Within r2SCAN on HSE06 geometries, Mn_Zr in monoclinic ZrO2 (space group P2_1/c) (charge +1, spin 2, about C1 symmetry, nucleus: Zr with 7 O at 2.04 to 2.28 Å, 3.14 Å from the atom with the most spin) (remark: not checked against measurements) is found to have a quadrupole coupling eQVzz/h of ⁹¹Zr of -21.5 MHz.